{"formula": "HfO2", "sg": "Pca21", "case": "Sr on Hf's site next to Ta on Hf's site, charge -2, spin 1/2, about C1 symmetry", "xc": "PBEsol on HSE06 geometries", "remark": "the electron may be partly the host's own", "sum of Hf atomic spin populations [electrons]": 0.13, "sum of O atomic spin populations [electrons]": 0.27, "sum of Sr atomic spin populations [electrons]": 0.00, "sum of Ta atomic spin populations [electrons]": 0.60}
{"formula": "alpha-quartz SiO2", "sg": "P3221", "case": "Hf on Si's site next to interstitial O, charge +2, spin 1, about C1 symmetry", "xc": "PBEsol on HSE06 geometries", "sum of Hf atomic spin populations [electrons]": 0.00, "sum of O atomic spin populations [electrons]": 1.97, "sum of Si atomic spin populations [electrons]": 0.03}